YMnFeGe2 (I-4m2) | r²SCAN (remark: metallic, and in good metals electrons carry most of the heat) | bulk/shear modulus ratio: 1.49 | longitudinal sound velocity: 5.24 km s⁻¹ | shear wave velocity: 3.12 km s⁻¹ | Debye velocity: 3.45 km s⁻¹ | θD: 398 K | minimal lattice thermal conductivity (k_min): 0.96 W/(m·K)